Computed values

MACE-MPA-0 (machine-learned potential) predicts that Ce(Ta) in B-tantalum pentoxide [C2/c, #15] (1 out of 12) has a substitution energy of 0.40 eV.
OFR2 predicts that In(Ge) (site 7 of 9) in trigonal Sn2Ge9Si [P3m1, #156] (1 out of 36) (remark: doubtful: it includes the strain energy of another functional's geometry) has a substitution energy of 0.44 eV.
r2SCAN+D3(BJ) gives Sr(V) in ilmenite-type CuVO3 [R-3, #148] (1 out of 8) a substitution energy of 1.69 eV.
PBEsol gives Zn(Ag) in trigonal CaAg2S2 [P-3m1, #164] (1 out of 18) a substitution energy of 0.27 eV.